Simulation summary

formula  case  functional  remark  elastic constant C44 [GPa]  elastic constant C55 [GPa]  elastic constant C66 [GPa]
polar o-HfO₂ co-doped on the cation sublattice with Sc (6.25%) and V (6.25%)  cell and ions relaxed to zero stress, single Hf₂₈Sc₂V₂O₆₄ SQS cell, single-domain state, 1 along the long axis, 3 along P measured from the fluorite phase  r2SCAN+rVV10  not checked against measurements  81  71  111
Al/H co-substituted polar orthorhombic HfO₂, Al at 6.25% of the cation sublattice and H at 3.12% of the anion sublattice  cell and ions relaxed to zero stress, single Hf₃₀Al₂O₆₂H₂ SQS cell, single-domain state, 1 along the long axis, 3 along P measured from the fluorite phase  DFT (r2SCAN)  not checked against measurements  95  76  121
Nd-doped polar orthorhombic ZrO₂ (Pca2₁) with Nd on 6.25% of cation sites and charge-compensating vacancies on 1.56% of O sites  ε_biax = -2%, (001) film, one Zr₃₀Nd₂O₆₃ SQS, monodomain, axes: 1 long, 3 along P (P = 0 in fluorite)  DFT-PBEsol  not checked against measurements  78  80  118
polar o-HfO₂ co-doped on the cation sublattice with Y (9.38%) and V (9.38%)  cell and ions relaxed to zero stress, single Hf₂₆Y₃V₃O₆₄ SQS cell, single-domain state, 1 along the long axis, 3 along P measured from the fluorite phase  DFT (LDA)  not checked against measurements  73  45  91
polar orthorhombic (Pca21) HfO2 with Ba on 6.25% of the cation sites and Nb on 12.5% of the cation sites  stress-free, one quasi-random Hf26Nb4Ba2O64 cell, single domain, axis 1 the long one and 3 along the polarization as counted from fluorite  DFT-PBEsol  not checked against measurements  83  75  105
polar o-Hf₀.₅Zr₀.₅O₂ co-doped on the cation sublattice with Ba (3.12%) and W (3.12%)  cell and ions relaxed to zero stress, single Hf₁₅Zr₁₅BaWO₆₄ SQS cell, single-domain state, 1 along the long axis, 3 along P measured from the fluorite phase  r2SCAN+rVV10  not checked against measurements  87  82  120
polar orthorhombic (Pca21) Hf0.25Zr0.75O2 with La on 12.5% of the cation sites and compensating vacancies on 3.12% of the O sites  stress-free, one quasi-random Zr21Hf7La4O62 cell, single domain, axis 1 the long one and 3 along the polarization as counted from fluorite  DFT (r2SCAN)  not checked against measurements; the polar phase is strongly distorted  66  55  74
polar o-HfO₂ co-doped on the cation sublattice with Y (3.12%) and P (3.12%)  cell and ions relaxed to zero stress, single Hf₃₀YPO₆₄ SQS cell, single-domain state, 1 along the long axis, 3 along P measured from the fluorite phase  DFT-PBEsol  not checked against measurements  84  79  117